Formula, System, Functional, Remark, Quadrupole coupling constant C_Q of ¹¹⁵In [MHz]
amorphous InGaZnO4 of low density (5.53 g/cm³), "In atom (bonded to 5 O and 1 H; to 6 O without the defect; 1.95 Å from the defect) at an O vacancy holding two H (charge +2; as one H on metal and a hydroxyl; the missing O was bonded to 2 In and 1 Zn; nearest metals In at 2.1 Å, In at 2.1 Å, Zn at 2.6 Å, Zn at 3.6 Å and Zn at 3.6 Å)", LAK on r2SCAN geometries, "such values missed their lab check, which had only other elements; a learned potential made the glass", -108